First-principles data

## gas-phase reaction Mo(MeCp)(CO)(NO) + SiH3OH → MoH(OSiH3)(MeCp)(CO)(NO), second reactant: a molecular model of a lone silanol, in its smallest model; surface modeled: silica
ωB97M-V//ωB97X-D3(BJ) results
remark: not checked against measurements
298 K reaction enthalpy: -111.5 kJ/mol
ΔG_rxn (100 °C, 1 bar): -44.1 kJ/mol
ΔG_rxn (200 °C, 1 bar): -25.2 kJ/mol
ΔG_rxn (300 °C, 1 bar): -6.5 kJ/mol
ΔG_rxn (400 °C, 1 bar): 12.2 kJ/mol

## gas-phase abstraction from MoO2F2 by atomic hydrogen to form MoO2F and HF
r²SCAN-D4//ωB97X-D3(BJ) results
remark: the same calculation in ωB97M-V missed its lab check on transition metals' reaction enthalpies
298 K reaction enthalpy: 10.8 kJ/mol

## gas-phase reaction IrCl(PF3)2 + H2 → IrH(PF3)2 + HCl
ωB97M-V//PBE0-D3(BJ) results
remark: not checked against measurements
ΔH_298K for the reaction: 109.1 kJ/mol
free energy change ΔG for the reaction at 298 K, 1 bar: 96 kJ/mol
free energy change ΔG for the reaction at 500 K, 1 bar: 87 kJ/mol
free energy change ΔG for the reaction at 700 K, 1 bar: 78 kJ/mol

## gas-phase reaction SnMe(NMe2)3 → SnHMe(NMe2)2 + MeN=CH2
ωB97M-V//PBE0-D3(BJ) results
remark: not checked against measurements
ΔH_298K for the reaction: 99.7 kJ/mol
free energy change ΔG for the reaction at 298 K, 1 bar: 47 kJ/mol
free energy change ΔG for the reaction at 500 K, 1 bar: 8 kJ/mol
free energy change ΔG for the reaction at 700 K, 1 bar: -29 kJ/mol

## gas-phase reaction WCl5 → WCl4 + Cl
PBE0-D3(BJ) results
remark: spin-orbit coupling is treated only roughly
ΔH_298K of reaction: 268.2 kJ/mol
ΔS_rxn (298 K, 1 bar): 137 J/(mol K)

## the gas-phase reaction TaF5 → TaF4 + F
r²SCAN-D4//PBE0-D3(BJ) results
ΔH_298K of reaction: 585.2 kJ/mol

## gas-phase ligand exchange Ni(CH2CHCH2)Cp + SiH3N(CH3)2 → Ni(N(CH3)2)Cp + SiH3CH2CHCH2
r²SCAN-D4//ωB97X-D3(BJ) results
remark: not checked against measurements
298 K reaction enthalpy: 112.6 kJ/mol

## vapor-phase H2 addition to CrO2Cl2 producing Cr(OH)2Cl2
PW6B95-D3(BJ)//ωB97X-D3(BJ) results
remark: not checked against measurements
298 K reaction enthalpy: -253.8 kJ/mol

## gas-phase reaction InH2(NMe2) → InH + HNMe2
ωB97M-V//PBE0-D3(BJ) results
remark: not checked against measurements
ΔH_298K for the reaction: 25.0 kJ/mol
free energy change ΔG for the reaction at 298 K, 1 bar: -17 kJ/mol
free energy change ΔG for the reaction at 500 K, 1 bar: -45 kJ/mol
free energy change ΔG for the reaction at 700 K, 1 bar: -71 kJ/mol

## the gas-phase reaction WH2Cp2 → WH2Cp + Cp
ωB97M(2)//PBE0-D3(BJ) results
remark: not checked against measurements; far from the other functionals; a ground state's spin is unsure
ΔH_298K of reaction: 580.8 kJ/mol

## the gas-phase reaction AlHMe2 → AlMe + CH4
PBE0-D3(BJ) results
remark: not checked against measurements
ΔH_298K for the reaction: 105.9 kJ/mol
ΔS_rxn at 298 K and 1 bar: 110 J/(mol K)

## gas-phase reaction TiBr4 + HF → TiFBr3 + HBr
CCSD(T)//PBE0-D3(BJ) results
remark: not checked against measurements
ΔH_298K for the reaction: -10.0 kJ/mol

## gas-phase reaction Si(CH3)3(N(CH3)2) → Si(CH2)(CH3)(N(CH3)2) + CH4
r²SCAN+rVV10//PBE0-D3(BJ) results
remark: not checked against measurements
ΔH_298K of reaction: 198.9 kJ/mol

## silylation channel of the gas-phase TaCl5 + SiH2Cl2 reaction leading to Ta(SiHCl2)Cl4 + HCl
r²SCAN-D4//ωB97X-D3(BJ) results
remark: not checked against measurements
298 K reaction enthalpy: 123.8 kJ/mol

## the gas-phase protolysis Zn(CH3)2 + N2H4 → Zn(NH2NH)(CH3) + CH4
r²SCAN-D4//ωB97X-D3(BJ) results
298 K reaction enthalpy: -36.5 kJ/mol

## gas-phase reaction Si(CH3)3(N(CH3)2) + cyclo[OSiH2OSiH2OSiH2OSiH2] → Si(CH3)3(OSiH2OSiH2OSiH2OSiH2N(CH3)2), second reactant: a molecular model of a siloxane ring of four Si; surface modeled: silica
PBE0-D3(BJ)//ωB97X-D3(BJ) results
remark: not checked against measurements
298 K reaction enthalpy: -37.2 kJ/mol